DFT results

At the phonons alone in r2SCAN, at 300 K level, orthorhombic AlNiYSi (Cmcm) (spin-orbit: if heavy) shows a phonon-limited electrical resistivity at 300 K of 18.83 μΩ·cm and an electron mean free path λ at 300 K (r2SCAN, with any SOC correction) of 7.3 nm.
At the r²SCAN level, Li6MgHf4Ir4Sn5 (I-4) shows a ρ<sub>calc</sub> of 10.65 g/cc, an E<sub>compound</sub> − E<sub>competing</sub> phases of 136 meV per atom and an E<sub>coh</sub> per atom of 4.66 eV per atom.
At the HSE level, Ca2CdSb2 (Cmc21) shows a calculated band gap E<sub>g</sub> of 0.75 eV.
According to r²SCAN, cubic AuPd<sub>6</sub>Sb (Fm-3m) has a total magnetic moment per atom of 0.00 μB/atom.
At the HSE level, monoclinic ScYTe<sub>2</sub>Se<sub>2</sub> (P2<sub>1</sub>) shows a calculated band gap E<sub>g</sub> of 1.10 eV.
According to DD-r2SCANH with spin-orbit coupling, monoclinic Nb<sub>4</sub>MgLi<sub>2</sub>O<sub>8</sub> (P2/m) has a minimum direct energy gap less the fundamental gap with the dielectric-dependent hybrid DD-r²SCANH of 0.04 eV.
At the HSE level, monoclinic Nb<sub>4</sub>Li<sub>2</sub>O<sub>11</sub> (Cc) shows an ion-clamped dielectric constant of 4.56, a frequency of the lowest Γ-point optical mode of 61 cm-1 and a wavenumber of the highest vibrational mode at the Brillouin zone center with TO–LO splitting of 948 cm-1.
According to GGA-PBEsol, Sc4Nb4MoC4N5 (P-3m1) has a ρ<sub>calc</sub> of 6.50 g/cc, an E<sub>compound</sub> − E<sub>competing</sub> phases of 52 meV per atom and a D(E<sub>F</sub>) of 0.24 per eV per atom.
At the a fit to the RPA's screening (on r2SCAN's bands) level, monoclinic HgAg<sub>2</sub>GeSe<sub>3</sub>S (Cm) shows a screening parameter μ of 1.21 Å⁻¹.
At the r²SCAN level, triclinic PtPd<sub>3</sub>Ca<sub>6</sub>O<sub>12</sub> (P-1) shows a calculated minimum direct band gap of 1.68 eV.
According to r²SCAN, hexagonal InCuDy (P-62m) has a ρ<sub>calc</sub> of 9.12 g/cc, an E<sub>compound</sub> − E<sub>competing</sub> phases of -35 meV per atom and a D(E<sub>F</sub>) of 0.36 per eV per atom.
According to ensemble Monte Carlo (on r2SCAN's valleys corrected by HSE06, with an input set by hand), CsSi3As3 (Pmn21) (bands: hse06, direction: fastest, kelvin: 300, field: 100, length: 50, alpha: 0.89) (remark: with an input chosen by hand, with couplings borrowed from higher states) has an electron v<sub>d</sub>,max of 1.13 10⁷ cm/s, a field required for 90% of maximum electron velocity of 39 kV/cm, an electron ⟨v⟩ over the first 50 nm travelled at F = 100 kV/cm of 1.55 10⁷ cm/s and a MC-simulated electron mobility μ<sub>n</sub> along the applied field of 430 cm²/(V s).